| crystal | symmetry | case | functional | remark | result |
|---|---|---|---|---|---|
| η-AuSn4 | Ccce | r2SCAN structure, axes c < a < b | LAK | - | Sharvin conductance per unit area through the (111) plane 0.498 ×10¹⁵ S/m² |
| CsCl-type InPd | - | crystal structure from r2SCAN | LAK | - | Sharvin conductance per unit area through the (001) plane 0.823 ×10¹⁵ S/m²; Sharvin conductance per unit area through the (110) plane 0.811 ×10¹⁵ S/m²; Sharvin conductance per unit area through the (111) plane 0.843 ×10¹⁵ S/m² |
| TaSnS2 | P63/mmc | crystal structure from r2SCAN | r²SCAN+SOC | - | Sharvin conductance per unit area through the (0001) plane 0.107 ×10¹⁵ S/m²; Sharvin conductance per unit area through the (10-10) plane 0.439 ×10¹⁵ S/m²; Sharvin conductance per unit area through the (11-20) plane 0.425 ×10¹⁵ S/m²; Sharvin conductance per unit area through the (10-11) plane 0.438 ×10¹⁵ S/m² |
| Ru2MgSc3 | P4/mmm | crystal structure from r2SCAN | PBEsol | - | Sharvin conductance per unit area through the (001) plane 0.597 ×10¹⁵ S/m²; Sharvin conductance per unit area through the (100) plane 0.527 ×10¹⁵ S/m²; Sharvin conductance per unit area through the (110) plane 0.596 ×10¹⁵ S/m²; Sharvin conductance per unit area through the (101) plane 0.579 ×10¹⁵ S/m²; Sharvin conductance per unit area through the (111) plane 0.612 ×10¹⁵ S/m² |
| IrMg3 | P63/mmc | crystal structure from r2SCAN | r²SCAN | - | Sharvin conductance per unit area through the (0001) plane 0.490 ×10¹⁵ S/m²; Sharvin conductance per unit area through the (10-10) plane 0.444 ×10¹⁵ S/m²; Sharvin conductance per unit area through the (11-20) plane 0.444 ×10¹⁵ S/m²; Sharvin conductance per unit area through the (10-11) plane 0.492 ×10¹⁵ S/m² |
| ZrAu3 | Pmmn | with the a axis shorter than b | RPBE | not checked against measurements | Sharvin conductance per unit area through the (001) plane 0.395 ×10¹⁵ S/m²; Sharvin conductance per unit area through the (100) plane 0.466 ×10¹⁵ S/m²; Sharvin conductance per unit area through the (010) plane 0.695 ×10¹⁵ S/m²; Sharvin conductance per unit area through the (110) plane 0.538 ×10¹⁵ S/m²; Sharvin conductance per unit area through the (101) plane 0.458 ×10¹⁵ S/m²; Sharvin conductance per unit area through the (011) plane 0.546 ×10¹⁵ S/m² |
| Ir4Ba3Ge16 | I4/mmm | crystal structure from r2SCAN | r²SCAN+SOC | - | Sharvin conductance per unit area through the (001) plane 0.176 ×10¹⁵ S/m²; Sharvin conductance per unit area through the (100) plane 0.262 ×10¹⁵ S/m²; Sharvin conductance per unit area through the (110) plane 0.255 ×10¹⁵ S/m²; Sharvin conductance per unit area through the (101) plane 0.259 ×10¹⁵ S/m²; Sharvin conductance per unit area through the (111) plane 0.253 ×10¹⁵ S/m² |
| hexagonal zirconium monophosphide | P63/mmc | crystal structure from r2SCAN | PBEsol | - | Sharvin conductance per unit area through the (0001) plane 0.228 ×10¹⁵ S/m²; Sharvin conductance per unit area through the (10-10) plane 0.308 ×10¹⁵ S/m²; Sharvin conductance per unit area through the (11-20) plane 0.314 ×10¹⁵ S/m²; Sharvin conductance per unit area through the (10-11) plane 0.304 ×10¹⁵ S/m² |
| body-centered cubic metallic lithium | - | - | r²SCAN | not checked against measurements | Sharvin conductance per unit area through the (001) plane 0.775 ×10¹⁵ S/m²; Sharvin conductance per unit area through the (110) plane 0.769 ×10¹⁵ S/m²; Sharvin conductance per unit area through the (111) plane 0.793 ×10¹⁵ S/m²; ⟨G/A⟩ in the ballistic limit, averaged over all plane normals 0.776 ×10¹⁵ S/m² |
| Heusler AlScNi2 | - | crystal structure from r2SCAN | PBEsol | - | Sharvin conductance per unit area through the (001) plane 0.711 ×10¹⁵ S/m²; Sharvin conductance per unit area through the (110) plane 0.844 ×10¹⁵ S/m²; Sharvin conductance per unit area through the (111) plane 0.929 ×10¹⁵ S/m² |
| Al2Pt3Sr | P6/mmm | - | r²SCAN+SOC | not checked against measurements; the lattice has imaginary phonons at 295 K in one or more functionals | Sharvin conductance per unit area through the (0001) plane 0.672 ×10¹⁵ S/m²; Sharvin conductance per unit area through the (10-10) plane 0.217 ×10¹⁵ S/m²; Sharvin conductance per unit area through the (11-20) plane 0.228 ×10¹⁵ S/m²; Sharvin conductance per unit area through the (10-11) plane 0.563 ×10¹⁵ S/m²; ⟨G/A⟩ in the ballistic limit, averaged over all plane normals 0.417 ×10¹⁵ S/m² |
| RhNiAs | P4/nmm | crystal structure from r2SCAN | PBEsol | - | Sharvin conductance per unit area through the (001) plane 0.217 ×10¹⁵ S/m²; Sharvin conductance per unit area through the (100) plane 0.290 ×10¹⁵ S/m²; Sharvin conductance per unit area through the (110) plane 0.263 ×10¹⁵ S/m²; Sharvin conductance per unit area through the (101) plane 0.270 ×10¹⁵ S/m²; Sharvin conductance per unit area through the (111) plane 0.258 ×10¹⁵ S/m² |
| LaAu2 | P6/mmm | r2SCAN structure | r²SCAN+SOC | the lattice has imaginary phonons at 295 K in one or more functionals | Sharvin conductance per unit area through the (0001) plane 0.413 ×10¹⁵ S/m²; Sharvin conductance per unit area through the (10-10) plane 0.600 ×10¹⁵ S/m²; Sharvin conductance per unit area through the (11-20) plane 0.612 ×10¹⁵ S/m²; Sharvin conductance per unit area through the (10-11) plane 0.536 ×10¹⁵ S/m² |
| ZrSi2-type LuGe2 | - | r2SCAN-relaxed structure, c < a < b | r²SCAN | - | Sharvin conductance per unit area through the (111) plane 0.634 ×10¹⁵ S/m² |
| Mo6InSe8 Chevrel phase | - | crystal structure from r2SCAN | PBEsol | - | Sharvin conductance per unit area through the (0001) plane 0.179 ×10¹⁵ S/m²; Sharvin conductance per unit area through the (10-10) plane 0.175 ×10¹⁵ S/m²; Sharvin conductance per unit area through the (11-20) plane 0.176 ×10¹⁵ S/m²; Sharvin conductance per unit area through the (10-11) plane 0.178 ×10¹⁵ S/m² |
| Mg2Cu3Si | P63/mmc | r2SCAN structure | r²SCAN | - | Sharvin conductance per unit area through the (0001) plane 0.656 ×10¹⁵ S/m²; Sharvin conductance per unit area through the (10-10) plane 0.397 ×10¹⁵ S/m²; Sharvin conductance per unit area through the (11-20) plane 0.414 ×10¹⁵ S/m²; Sharvin conductance per unit area through the (10-11) plane 0.484 ×10¹⁵ S/m² |